Computed values

1. LaTi2O6 [I-42m]: DFT (LDA) volume 12 Å³/atom
2. Ti4Nb3Pd [Pmmm], neutral missing Nb atom (v_Nb) (14-fold site), 32-atom cell: DFT (r2SCAN) (remark: doubtful: the result may have an error that comes from the set-up or the analysis) mean outward shift of the defect site's first shell of neighbours -0.040 Å
3. PuBr3-type NdBr3, two-dimensional structure, 1 layer: HSE03 theoretical band gap 2.5 eV
4. In6NP5 [P3m1], substitutional Si on the N site (Si_N), 1 in 4: DFT (r2SCAN) substitution energy -0.1 eV
5. Al3P2Sb [Imm2]: DFT-PBEsol volume 23 Å³/atom
6. In2PAs(110) slab [Pmn2_1], 8.2 Å film: HISS theoretical smallest direct gap 1.594 eV
7. La4PoTe3 [Pm-3m], neutral missing La atom (v_La) (next to 2 Po and 4 Te), 32-atom cell: DFT (r2SCAN) mean outward shift of the defect site's first shell of neighbours -0.075 Å, largest shift of a host atom 0.170 Å
8. VNi2Zn3 [P4/mmm]: DFT (r2SCAN) lattice constant a 2.673 Å, lattice constant c 10.23 Å, density 8.282 g/cm³, mean distance to the nearest neighbour 2.511 Å, mean distance from Ni to its 12 nearest neighbours 2.544 Å
9. PtSnSe, (100) thin film, about 9 Å thick, with Ge for the outermost Sn: HISS theoretical band gap 0.5 eV
10. LaAuCu4 [F-43m], substitutional Pt on the Au site (Pt_Au), 1 in 4: DFT-PBEsol density of states within about 0.4 eV of the Fermi level 0.468 states/eV per atom
11. scheelite-type ZrSiO4, substitutional Sb on the Zr site (Sb_Zr), 1 in 4: r2SCAN+D3(BJ) (remark: doubtful: the moment doesn't fit the electron count, so bands are partly filled on this k-mesh) net spin moment of the cell 0.872 μB, largest spin moment on one atom 0.224 μB
12. SrAl2Se4 [Cccm], In substituting for Al, 1 in 16: hybrid DFT (HSE06) (remark: doubtful: it includes the strain energy of another functional's geometry) substitution energy 1.2 eV
13. PdNi4In [F-43m], substitutional Cd on the In site (Cd_In), 1 in 4: DFT (r2SCAN) density of states within about 0.4 eV of the Fermi level 1.099 states/eV per atom
14. Mg5Sb [Cmmm], substitutional Mn on the Mg site (Mn_Mg) (site 2 of 3), 1 in 30: DFT (r2SCAN) lattice constant a 4.384 Å, lattice constant b 13.94 Å, lattice constant c 4.382 Å, mean distance from the doped site to its 12 nearest neighbours 3.103 Å, change in volume per atom -1.083 %
15. MgSc14Hf [P4/mmm], neutral missing Sc atom (v_Sc) (site 4 of 5), 32-atom cell: HSEsol density of states within about 0.4 eV of the Fermi level 1.220 states/eV per atom
16. Mg3V2O8(0001) slab [R-3m], 4.6 Å film: HSEsol electron affinity 2.9 eV